DFT results

With r²SCAN+rVV10, we obtain for TaI5 adsorbed on hydroxylated α-Al2O3(0001), with 15.3 bridging OH per nm² (coverage 0.73 per nm², intact) (remark: a bond of the surface opens) a surface preparation energy (distortion to the adsorption geometry) of 6.09 eV, a molecular deformation energy on adsorption of 2.03 eV, an interaction term of the adsorption energy, with adsorbate and surface in their deformed geometries of -9.65 eV, a nonlocal correlation contribution to the adsorption energy (dispersion) of -0.72 eV, a ΔE$_{ZPE}$ on adsorption of 0.02 eV and an ω$_{max}$ of the adsorbate (harmonic) of 165 cm⁻¹.
Calculations on acetone adsorbed on amorphous SiO2 with 4.1 Si-CH3 per nm² (molecular adsorption, coverage 0.69 nm⁻²) with r²SCAN+rVV10 (remark: one small patch, and a learned potential made the glass; at best metastable, as a reacted form is lower in r2SCAN+rVV10) yield a surface preparation energy (distortion to the adsorption geometry) of 0.04 eV, a molecular deformation energy on adsorption of 0.00 eV, an interaction term of the adsorption energy, with adsorbate and surface in their deformed geometries of -0.55 eV and a nonlocal correlation contribution to the adsorption energy (dispersion) of -0.32 eV.